First-principles data

| compound | space group | system | method | remark | result | expt. |
|---|---|---|---|---|---|---|
| cubic Ca4 Ir6 O19 | I23, cubic | - | DFT (r2SCAN) | - | formation energy -1.52 eV atom⁻¹ | - |
| C49 hafnium disilicide | Cmcm, orthorhombic | - | the Boltzmann equation for a metal (on r2SCAN's electron-phonon coupling, with PBEsol's spin-orbit correction) | - | electron MFP at 300 K (r²SCAN, incl. SOC correction if any) 13.2 nm; ρ_ph(300 K) 18.28 μΩ·cm; r2SCAN resistivity of a square wire of width 8 nm at 300 K, including any spin-orbit correction 30.5 μΩ·cm; Drude momentum relaxation time of electrons at 300 K in r2SCAN, with any spin-orbit coupling correction included 18.0 fs; ρ_max/ρ_min over directions (r2SCAN, SOC-corrected where applicable) 3.17; phonon-limited resistivity at 300 K along the most conductive direction (r2SCAN, with any spin-orbit correction) 12.90 μΩ·cm | resistivity = 45 μΩ cm |
| tetragonal As1 Mn1 Ni6 | P4/mmm, tetragonal | transition: Curie | r2SCAN linear response, Monte Carlo | - | linear-response Curie temperature T_C 912 K | - |
| rhombohedral ordered Mg0.5Zn0.5Te0.5Se0.5 | R3m, rhombohedral | - | strained cells' levels (r2SCAN, without spin-orbit coupling) | - | electron DP constant 5.1 eV | - |
| orthorhombic Mg1 Se3 Zn2 | Cmc2_1, orthorhombic | - | HSEsol | - | static dielectric constant ε_0 8.1 | - |
| orthorhombic Se4 Sr1 Y2 | Pnma, orthorhombic | - | G0W0 with spin-orbit coupling | - | calculated VBM–CBM gap 2.78 eV | - |
| tetragonal Al2 Ge1 N4 Zn1 | I-42m, tetragonal | - | a model fitted to full electron-phonon transport (PBEsol, on bands fitted to HSE06's) | - | maximum n-type power factor (direction-averaged, from a model fitted to full matrix elements) 17 μW/(cm K²) | - |
| cubic Ca1 In5 O8 | F-43m, cubic | - | r2SCAN, with independent particles | - | k_film(193 nm) 0.50; n_film(193 nm) 2.25; film thickness required to reach an optical density of 3 at 193 nm 210 nm | - |
| BIBO (bismuth triborate) | - | - | DFT (r2SCAN) | - | maximum electromechanical coupling coefficient k_t² 21.6 %; d_33,max 39.3 pC/N; maximum longitudinal piezoelectric stress coefficient 1.12 C m⁻²; largest transverse piezoelectric stress coefficient e31,f of a film clamped in plane 0.93 C m⁻²; maximum longitudinal piezoelectric voltage coefficient 561.2 mV m/N; largest ratio of the squared effective piezoelectric coefficient e31,f to the absolute permittivity 10.9 GPa | - |
| rhombohedral La6 O12 Tc1 | R-3, rhombohedral | - | DFT (r2SCAN) | - | formation energy -3.28 eV atom⁻¹ | - |
| tetragonal As4 Pr5 S1 | I4/m, tetragonal | - | DFT (r2SCAN) | 4f moments left out | magnetic moment per atom 0.00 μB/atom | - |
| trigonal Pd2 S3 Tl1 | P-3m1, trigonal | - | DFT (r2SCAN) | - | density ρ 6.55 g/cc; signed distance to the hull of all other phases (positive above) -14 meV per atom; cohesive energy per atom 3.65 eV atom⁻¹ | - |
| Ta8Ir | I4/mmm | (411) surface | r2SCAN+rVV10 | - | surface energy per unit area 3.21 J m-2 | - |
| tetragonal O9 Sr1 V4 | P4/n, tetragonal | - | r2SCAN+U, with HSE06's ε∞ | - | maximum phonon frequency ω_max at Γ (with NAC) 1082 1/cm; maximum principal refractive index n_max 1.88 | - |
| orthorhombic Cs1 Mn1 Nd1 S3 | Cmcm, orthorhombic | - | r2SCAN+rVV10 | - | density ρ 4.12 g/cc; signed distance to the hull of all other phases (positive above) 21 meV per atom | - |
| cubic Sr (strontium) | Fm-3m, cubic | (110)-oriented surface | DFT (r2SCAN) | - | surface energy per unit area 0.45 J m-2 | - |
| Cr3Si-type Mo3Os | - | - | fully quasi-harmonic phonons in HSE06 (with r2SCAN's k-mesh correction) | - | directionally averaged coefficient of linear thermal expansion at 300 K from HSE06 within the full quasiharmonic approximation 7.1 ppm/K | - |
| cotunnite titanium dioxide | - | temperature: 300 | DFT (PBEsol) | - | lattice thermal conductivity κ_l parallel to c at T = 300 K from Boltzmann transport calculations with the PBEsol functional 4.72 W m⁻¹ K⁻¹ | TiO2 (phase not stated): thermal conductivity = 12.6 W/(m K) (along c, 309 K) |
| tetragonal Ga2 Ge1 Se1 | I-42d, tetragonal | - | DD-r2SCANH with spin-orbit coupling | - | offset of the lowest direct gap above the band gap computed with DD-r²SCANH 0.00 eV | - |
| tetragonal Al1 Ge2 Sb1 | I-42d, tetragonal | - | r2SCAN+rVV10 | - | largest principal value of the r2SCAN BTE lattice thermal conductivity tensor at 300 K 20.11 W m⁻¹ K⁻¹ | - |
| orthorhombic Cu1 Lu1 O3 | Pnma, orthorhombic | - | AMSET without the carriers' screening of phonons (r2SCAN's bands fitted to HSE06's, with spin-orbit coupling) | - | relative contribution of polar optical phonons to electron scattering in the pure crystal at 900 K 96 %; ratio of the maximum n-type power factor along the best axis to the worst-axis power factor at the same carrier concentration (AMSET, 900 K) 11.1; maximum n-type power factor along the best axis at 900 K (AMSET) 29.8 μW/(cm K²); electrical conductivity at an electron concentration of 10¹⁹ cm⁻³ and 900 K (AMSET) 4 S/cm; electron mobility at n = 10¹⁹ cm⁻³ and 900 K (AMSET) 3 cm2/V·s | - |
| α-cobalt iodide | - | (01-13)-oriented surface | r2SCAN+rVV10 | - | surface energy per unit area 0.22 J m-2 | - |
| orthorhombic Hg2 O5 Te1 | Pna2_1, orthorhombic | - | hybrid DFT (HSE06) | - | calculated minimum direct band gap 1.84 eV | - |
| orthorhombic C1 N1 Ti4 | Imma, orthorhombic | - | DFT (r2SCAN) | - | density ρ 4.69 g/cc; signed distance to the hull of all other phases (positive above) 36 meV per atom; cohesive energy per atom 6.26 eV atom⁻¹; DOS at the Fermi level 0.48 per eV per atom | - |